HSE12s gives a neutral missing Si atom (v_Si) (6-fold site) in Hf2ZrNi4Si4 (space group C2/m, no. 12) (33-atom cell) (remark: doubtful: a label or description may not fit the structure that was computed) an electronic density of states near the Fermi level (within about 0.4 eV) of 0.312 states/eV per atom. HSE06 hybrid DFT gives a neutral missing P atom (v_P) in a sheet of ZnPS3 (30-atom cell, from the pure elements) a ΔE_f of 2.5 eV. r2SCAN meta-GGA predicts that a neutral missing Mg atom (v_Mg) in MgIr2Sn2 (space group Pmmn, no. 59) (30-atom cell, from the pure elements) has a ΔE_f of 2.4 eV. r2SCAN meta-GGA gives the (100) surface of TiPtAuCu (space group I-4m2) (5.8 Å film) a surface energy per unit area of 1.9 J/m2. HSE06 hybrid DFT predicts that W substituting for Cd in CdP2 (space group Pna21) (1 in 8) (remark: doubtful: it includes the strain energy of another functional's geometry) has a ΔE_sub of 3.1 eV. r2SCAN meta-GGA predicts that substitutional Co on the Pd site (Co_Pd) in PdAl (space group P2_13, no. 198) (1 in 16) has a ΔE_sub of 1.5 eV. r2SCAN meta-GGA gives substitutional Sb on the Ge site (Sb_Ge) in Hf3Ge2 (space group P4/mbm, no. 127) (1 in 12) an electronic density of states near the Fermi level (within about 0.4 eV) of 0.584 states/eV per atom. DFT-LDA gives neutral antisite Hf on the Ge sublattice (Hf_Ge) in HfGe3Si2N8 (space group R3m, no. 160) (28-atom cell, from the pure elements) (remark: doubtful: it includes the strain energy of another functional's geometry) a ΔE_f of -2.9 eV. r2SCAN+D3(BJ)-ATM predicts that a (100) slab of TaIrO4 (space group C2/m, no. 12) (5.9 Å film) has an electron affinity (EA) of 5.2 eV. HSE06 hybrid DFT gives a (110) slab of YbHg (space group Pm-3m, no. 221) (10.4 Å film) (remark: doubtful: it includes the strain energy of another functional's geometry) a surface energy per unit area of 0.7 J/m2. optPBE-vdW predicts that a (110) slab of FePd4 (space group I4/m, no. 87) (4.3 Å film) (remark: doubtful: it includes the strain energy of another functional's geometry) has a surface energy per unit area of 1.8 J/m2. vdW-DF-cx predicts that Al substituting for Cd (next to 4 S) in Pb3Cd3S4Se2 (space group Cm) (1 in 9) (remark: doubtful: it includes the strain energy of another functional's geometry) has a ΔE_sub of -0.6 eV. r2SCAN meta-GGA predicts that substitutional Si on the Al site (Si_Al) (next to 2 As and 2 P) in InAl3P2As2 (space group P-4m2, no. 115) (1 in 12) has a lattice parameter along the a axis of 4.023 Å, a lattice parameter c of 11.26 Å, an avg. dopant–NN distance (4 neighbors) of 2.361 Å and a volume change per atom of -0.560 %. DFT-LDA gives a neutral missing Ag atom (v_Ag) (site 4 of 5) in Au5Ag7 (space group Pmm2, no. 25) (36-atom cell) an electronic density of states near the Fermi level (within about 0.4 eV) of 0.276 states/eV per atom. r2SCAN+rVV10 predicts that substitutional Nb on the Bi site (Nb_Bi) (next to 3 S) in sulphotsumoite (Bi3Te2S) (1 in 18) has a lattice parameter along the a axis of 4.310 Å, a lattice parameter c of 23.64 Å, an avg. dopant–NN distance (3 neighbors) of 2.407 Å and a volume change per atom of -1.211 %. PET-OMat-S (machine-learned potential) predicts that Pu4Bi3Sb (space group Pm-3m, no. 221) has a polycrystalline transverse sound velocity of 1.573 km/s and a Debye temperature from elastic constants of 163.2 K. DFT (PBEsol) gives the (11-20) surface of WC-type HfS (space group P-6m2) (10.1 Å film) a surface energy per unit area of 2.1 J/m2. rVV10 gives a nanosheet of Hf2NbSnS8 (space group P2/m, no. 10) (1 layer) a ΔH_f of -1.1 eV atom⁻¹. DFT-LDA predicts that a (11-20) slab of Al2BPAs2 (space group P3m1, no. 156) (3.7 Å film) has a calculated minimum direct band gap of 0.823 eV. HSE06 hybrid DFT gives a (100) slab of HfTi2Ga2 (space group P4/mbm, no. 127) (10.8 Å film) a work function Φ of 4.0 eV. HSE06 hybrid DFT gives substitutional Au on the Zn site (Au_Zn) (site 4 of 5) in Ba2Zn7Al (space group P-4m2, no. 115) (7.14% Au) an electronic density of states near the Fermi level (within about 0.4 eV) of 0.532 states/eV per atom. r2SCAN meta-GGA gives a slab model of the (100) surface of YAu (about 11 Å thick) an electronic density of states near the Fermi level (within about 0.2 eV) of 0.687 states/eV per atom. DFT (PBEsol) gives ordered Hf1.5Zr0.5Al (space group P-3m1, no. 164) a ΔH_f of -0.3 eV atom⁻¹. r2SCAN meta-GGA gives neutral antisite Cu on the W sublattice (Cu_W) (next to 4 Ag and 8 Al) in W2Ag2CuAl3 (space group P4mm, no. 99) (32-atom cell, from the pure elements) a ΔE_f of -0.9 eV. rVV10 gives CrPS3Te (space group C2/m, no. 12) a frequency of the lowest Γ-point optical mode (negative values denote imaginary frequencies) of 60.55 cm-1. DFT (PBEsol) gives Ge8S3SeTe4 (space group Cm, no. 8) a ΔH_f of -0.2 eV atom⁻¹. r2SCAN meta-GGA predicts that CaRh2Al2 (space group P4/nmm, no. 129) has an average volume per atom of 18 Å3/atom. rVV10 gives a nanosheet of ZrTe3 (space group P2_1/m, no. 11) (3 layers) (remark: doubtful) a cleavage energy E_cl of 0.4 J/m2. PET-OMAD-S (machine-learned potential) predicts that a (10-10) slab of NbTi2C3 (space group P-3m1, no. 164) (8.0 Å film) has a surface energy per unit area of 4.0 J/m2. r2SCAN+D3(BJ)-ATM gives a (311) slab of Li2O (space group Fm-3m, no. 225) (9.7 Å film) a surface energy per unit area of 1.9 J/m2. BEEF-vdW gives substitutional Na on the Ta site (Na_Ta) (site 3 of 3) in 4Ha-TaSe2 (1 in 12) a ΔE_sub of 1.7 eV. r2SCAN meta-GGA gives a (100) slab of NbRh5 (space group Cmmm, no. 65) (3.8 Å film) a surface energy per unit area of 2.7 J/m2.